| compound | system | functional | remark | result |
|---|---|---|---|---|
| F_1 on Re(0001) | - | r2SCAN+rVV10 | not checked against measurements | adsorption energy from the free atom (negative if bound) -4.458 eV |
| amorphous LaAlO3 network | reaction Al-O + H2O → Al-OH + H-O of one molecule with one Al-O bond, scission of one typical 1.78 Å bond, first shell of attacked Al: 4 O, of departing O: 2 Al + 1 La, O-centered angles involving this bond 114° and 122° | rev-vdW-DF2 on r2SCAN+rVV10 geometries | barely checked against measurements; a learned potential made the glass; other bonds change too; probably about 0.2 eV too low, to judge by coupled cluster on molecules; the search is unsure in glasses with a metal; includes the molecule's move from another atom, where it may react more easily | activation barrier (from the molecule's lowest state beside the bond) 1.50 eV |